Crystal; Space group; Case; Theory; Calculated energy band gap [eV]
ZnCdAt4; P2221; strained +5.4% in shear between [010] and [001]; GGA-PBEsol; 1.40
ZnTl2; I4/mcm; in the unit cell of ZnIn2; HSE12s+SOC; 0.00